Simulation summary

AgIr2Zn5 (space group I4/mmm) (-0.5% strain applied along the [100] axis) was studied in r²SCAN, where its density of states within about 0.2 eV of the Fermi energy equals 0.362 states/eV per atom, its elastic strain energy equals 0.193 meV/atom and its uniaxial stress (tension positive) equals -0.987 GPa.

Within LDA, Zn2PbTe4 (space group I-42m) (on the lattice of Zn2GeTe4) is found to have a density of states within about 0.2 eV of the Fermi energy of 0.325 states/eV per atom.

CuHf5Mn4 (space group P4/mmm) (+1.2% strain applied along the [110] axis) was studied in HSE06, where its density of states within about 0.2 eV of the Fermi energy equals 0.582 states/eV per atom, its spin polarisation of the electronic states near the Fermi level equals -41.58 % and its highest spin magnetic moment among all atomic sites equals 3.421 μB.

IrRuO3 (space group Pm-3m) was studied in WC (remark: doubtful), where its density of states within about 0.2 eV of the Fermi energy equals 1.258 states/eV per atom and its highest spin magnetic moment among all atomic sites equals 0.000 μB.

indium antimonide (space group P63/mmc) (P = 1 GPa) was studied in LDA, where its density of states within about 0.2 eV of the Fermi energy equals 0.523 states/eV per atom.

Within r²SCAN, Fe5Pt2PdNi2 (space group P4/mmm) (+2.4% biaxial strain in the (100) plane, other dimensions held) is found to have a density of states within about 0.2 eV of the Fermi energy of 0.654 states/eV per atom, a spin polarisation of the electronic states near the Fermi level of -56.53 % and a highest spin magnetic moment among all atomic sites of 3.174 μB.

Within OFR2, S3Sc4 (space group Cmmm) (shear strain of +3.38% between the [010] and [100] directions) is found to have a density of states within about 0.2 eV of the Fermi energy of 0.515 states/eV per atom.

Within r²SCAN, Ag2BiIn5Ni2 (space group P3m1) (P = 1 GPa) is found to have a density of states within about 0.2 eV of the Fermi energy of 0.452 states/eV per atom.

Within LDA, Ba2BiHfO6 (space group R-3) is found to have a density of states within about 0.2 eV of the Fermi energy of 0.249 states/eV per atom.

Within LDA, Al3Fe2Pt (space group P4/mmm) (-2% strain applied along the [100] axis) is found to have a density of states within about 0.2 eV of the Fermi energy of 0.721 states/eV per atom, a spin polarisation of the electronic states near the Fermi level of -33.59 % and a highest spin magnetic moment among all atomic sites of 0.255 μB.

InTa8 (space group I4/mmm) was studied in HSE06, where its density of states within about 0.2 eV of the Fermi energy equals 0.774 states/eV per atom.

Within WC, UCo2Ge2 (space group I4/mmm) (+2.4% biaxial strain in the (001) plane, other dimensions held) (remark: doubtful: the cells may be in different spin or electronic states, so their differences needn't come from the stated change) is found to have a density of states within about 0.2 eV of the Fermi energy of 2.869 states/eV per atom and a highest spin magnetic moment among all atomic sites of 0.000 μB.